First-principles data

| Crystal | Symmetry | System | Theory | Result |
|---|---|---|---|---|
| AlGa₂As₃ | P3m1, #156 | (0001)-plane biaxial strain: -0.75% | GFN1-xTB (tight binding) | strain energy E_s 0.954 meV/atom; average in-plane stress (tensile positive) -0.913 GPa |
| MoNb | Cmmm, #65 | - | PBE | density of states within about 0.2 eV of the Fermi energy 0.631 states/eV per atom; average electron speed at the Fermi level 7.461 10⁵ m/s |